Simulation summary

Q: What does HSE06 with independent particles, at 405 nm give for tristrontium silicate (P4/ncc) (wavelength: 405)?
A: The real part of the refractive index at 405 nm from HSE06 bands (provided the direct gap exceeds the photon energy) is 1.78 and the Δn at 405 nm (HSE06 bands, for hν < direct Eg) is 0.006.